Computed values

compound  system  method  remark  C 1s XPS chemical shift referenced to the C atom bonded to C and 3 H in the free AcOH molecule [eV]
aminated m-HfO2(001) (3.8 μ-NH2 nm⁻², 3.8 μ-OH nm⁻²)  C atom (bonded to 3 H and C) of intact adsorbed acetic acid, coverage 0.95 × 10¹⁴ cm⁻²  PBEsol ΔSCF on r²SCAN+rVV10 geometries  not checked against measurements; the surface is metastable, as it has a lower form; at best metastable, as a reacted form is lower; a bond of the surface opens  -1.89